Computed values

tetragonal TiAlN2 (space group No. 141), diffusion of interstitial Br, ground state Br_N with the N atom pushed out, slow axis [001] | r2SCAN + harmonic transition-state theory (remark: not checked against measurements; the small cell strains the interstitial, raising its energy; the small cell strains the saddle, raising its energy; one saddle of the network is mostly a move of host atoms, with an assumed prefactor; a lower path may have been missed; most of the impurity would be trapped at vacancies, so a measured diffusivity would be lower) | base-10 logarithm of the diffusivity D (m²/s) at 100 °C: -69.3 | base-10 logarithm of the diffusivity D (m²/s) at 400 °C: -41.3 | base-10 logarithm of the diffusivity D (m²/s) at 800 °C: -28.4 | diffusion E_a (local Arrhenius slope, 400 °C): 4.64 eV | log10 of the diffusion pre-exponential factor D_0 (m²/s) at 400 °C: -6.6
4H-silicon carbide, B-F pair (B(C)–F(i)), 4H polytype, charge +2, on the C site with 4 Si at 1.89 Å, atom: Si with 3 C at 1.82 to 1.83 Å and 1 F at 1.85 Å, 1.9 Å from the defect | r2SCAN ΔSCF (remark: such values missed their lab check; the frozen core may make Si's shifts 10 to 20% too large) | Si 2p core-level shift relative to the same site in the perfect crystal: 1.91 eV | ΔE_B(Si 2p) relative to the perfect-crystal Si site average: 1.93 eV | initial-state contribution to the Si 2p core-level shift relative to the same site in the perfect crystal: 1.86 eV | final-state contribution to the Si 2p core-level shift relative to the same site in the perfect crystal: 0.05 eV
surface-fluorinated α-Al2O3(0001), 10.2 F nm⁻², ligand transfer F* + CCl4 → Cl* + CFCl3, which hands Cl to a top Al atom (originally bonded to 2 O and 2 F), surface unit cell of 1.37 nm² | r2SCAN+rVV10 (remark: this method missed its lab check on barriers; the starting site has a lower form) | activation barrier relative to the adsorbed state: 0.37 eV | transition-state energy relative to the separated reactants: -0.06 eV | reverse barrier from the adsorbed products: 0.35 eV | effective barrier including desorption, defined as the largest rise from any state to a later state: 0.37 eV
bare Mo(110), band of the symmetric Mo-N stretch of NH2 bonded to two Mo (2 modes per cell) at the reacting site after the step N2H4 → NH2* + NH2* (N2H4 dissociates at its N-N bond), 1.1 nm² cell | rev-vdW-DF2 (remark: such values missed their lab check in r2SCAN+rVV10; the product may have lower forms) | intensity-weighted average harmonic wavenumber: 501 1/cm
bare Ge(100), with buckled dimers (p(2×2)), C atom (bonded to 3 H and C; one of 2 alike) of intact adsorbed acetone, coverage 0.78 per nm² | r2SCAN on r2SCAN+rVV10 geometries | ground-state partial charge on C from Bader analysis: 0.09 e | Bader charge on core-ionised C, counting the hole's positive charge: -1.11 e | Bader electrons gained by the adsorbate upon core-hole creation (overestimates the charge transfer): 0.32
thermal ALD of NiSi on Ni/Si-terminated NiSi(010) (axes b < a < c) from Ni(CH2CHCH2)Cp, then Si2Cl6, then H2, doses: 10 Pa for 2 s then 100 Pa for 10 s then 100 Pa for 10 s, with 5 s purges | a mean-field microkinetic model on rev-vdW-DF2 (worse than guessing on published processes) (remark: this model missed its lab check; growth from the precursor alone may be false; the precursor already loosens a ligand as it lands; the model has no sink for the precursor's carbon, so any that stays limits growth; saturation is unsure, as dense layers rebuild the surface; unlimited, CVD-like growth from an endless supply of gas, off the film's composition, with solid C favoured) | net Ni atom uptake per ALD cycle at 400 °C: 54 atoms/nm² | net Si atom uptake per ALD cycle at 400 °C: 0.59 atoms/nm²
α-cristobalite SiO2(101) slab terminated by 4.9 single Si–OH groups per nm² of surface, etch step (*NH)SiF2(CH3) + HCl(g) → *NH2 + SiClF2(CH3)(g) (HCl breaking the last Si-N back bond), 1.63 nm² supercell | RPBE//r2SCAN+rVV10 (remark: not checked against measurements) | reactant adsorption energy (negative if bound): 0.07 eV | reaction energy ΔE_r (free reactants → free products): -0.35 eV | ΔE_rxn (separated reactants → separated products, best site found): -0.39 eV | energy change on forming the adsorbed products from the separated reactants: -0.27 eV | desorption energy of the gas-phase product: -0.08 eV
single Co adatom on Ru(0001) with 0.25 ML Pt substituted into the top layer | RPBE (remark: not checked against measurements; the added element's arrangement is assumed) | lowest hopping diffusion barrier: 0.484 eV
clean Ir(111), surface Ir atom (bonded to 9 Ir, and to C of the adsorbate; 0.1 Å above the adsorbate-free surface's top heavy atom) beside the adsorbed product of the step Cu(acac)2 → Cu(acac)* + acac*, at a coverage of 0.98/nm² | r2SCAN ΔSCF on r2SCAN+rVV10 geometries (remark: its lab check passed, but had no case like this; the product may have lower forms) | BE(Ir 4f7/2) relative to the Fermi edge with single-line experimental calibration: 60.56 eV | Ir 4f7/2 CLS relative to the substrate component: -0.24 eV | initial-state contribution to the Ir 4f7/2 core-level shift relative to the substrate peak: -0.35 eV | relaxation contribution to the Ir 4f7/2 chemical shift with respect to the substrate peak: 0.11 eV
the aqueous cleavage of the Zr-O bond of Zr(OSiH3)2(OH)-OSiH3 (a cluster model of a silicate of Zr) by OH⁻, 3 further explicit waters, etchant at 1 mol/L, hydrolysis | PBE0-D3(BJ)/SMD//B3LYP-D4 (remark: this method missed its lab check; includes the metal's uptake of water; the metal may hold too few waters; forms with a further bridge, which can be much lower, were left out) | Gibbs free energy of the reactant complex relative to the separated reactants at 25 °C: -50.3 kJ/mol | Gibbs energy ΔG of the post-reactive complex relative to the reactants at infinite separation (25 °C): -25.0 kJ/mol
clean Cu(110), reaction SiH2Cl2 → SiH2Cl* + Cl* (dissociative adsorption), surface cell area 1.08 nm² | rev-vdW-DF2//r2SCAN+rVV10 (remark: not checked against measurements; other bonds change too) | product energy referenced to the separated reactants: -1.71 eV
ferroelectric orthorhombic hafnia, C-Ti pair (C(O)–Ti(Hf)), +1 charge state, spin-1/2, at the O site with 3 Hf neighbors at an average distance of 2.10 Å, near-C1 symmetry | PBEsol on HSE06 geometries (remark: this charge is never the stable one; the electron may be partly the host's own) | N↑ − N↓ summed over all C atoms: 0.54 electrons | N↑ − N↓ summed over all Hf atoms: 0.04 electrons | N↑ − N↓ summed over all O atoms: 0.24 electrons | N↑ − N↓ summed over all Ti atoms: 0.17 electrons
ferroelectric lithium tantalate (space group No. 161), Hf at the Ta position (Hf(Ta)), atoms exchanged with reservoirs of the pure elements | HSE06 (remark: a hybrid suits this metal reservoir poorly; not checked against measurements) | ΔE_f(q = +1) with the Fermi energy at the VBM: 0.19 eV
wurtzite aluminum nitride, Mg-H pair (Mg(Al)–H(i)), charge 0, Cs symmetry, local vibrational mode: the 2nd highest of 3, a bend or wag of H across its bond to N | HSE06 at r2SCAN's lattice | harmonic wavenumber: 1028 1/cm
the gas-phase dissociative electron attachment e⁻ + MgCpCl → MgCp + Cl⁻ | ωB97M-V//ωB97X-D3(BJ) (remark: not checked against measurements) | reaction threshold energy from thermochemistry at 0 K: 1.40 eV
an O dangling bond (backed by two Hf) with added H near the interface of amorphous HfO2 on monolayer MoS2, 1.2 Å into the amorphous HfO2 from interface 2 | r2SCAN+rVV10 (remark: one site in one model; a lower structure may be missing; not checked against measurements) | binding energy (positive if bound) relative to interstitial H 5.4 Å into the amorphous HfO2 (Fermi level at the VBM of monolayer MoS2): 0.36 eV | binding energy (positive if bound) relative to interstitial H 5.4 Å into the amorphous HfO2 (Fermi level at mid-gap of monolayer MoS2): 0.38 eV | binding energy (positive if bound) relative to interstitial H 5.4 Å into the amorphous HfO2 (Fermi level at the CBM of monolayer MoS2): 0.38 eV